r²SCAN+rVV10 predicts that a free-standing Hf₀.₅Zr₀.₅O₂ slab (parent phase: tetragonal P42/nmc, orientation: (112), cation layers: 8) (Miller indices referred to a 3.6 × 3.6 × 5.2 Å cell, alternating Hf and Zr planes, 5 H₂O adsorbed per 37 Å² cell on each surface) (remark: not checked against measurements; it may have no barrier to the lower form; some molecules are loosely bound and turn easily; sensitive to the arrangement of H; only metastable) has an average Bader charge per cation in cation layer 1 from the higher-E_vac surface of 2.70 e, an average Bader charge per cation in cation layer 2 from the higher-E_vac surface of 2.67 e, an average Bader charge per cation in cation layer 3 from the higher-E_vac surface of 2.68 e, an average Bader charge per cation in cation layer 4 from the higher-E_vac surface of 2.68 e, an average Bader charge per cation in cation layer 5 from the higher-E_vac surface of 2.68 e and an average Bader charge per cation in cation layer 6 from the higher-E_vac surface of 2.67 e.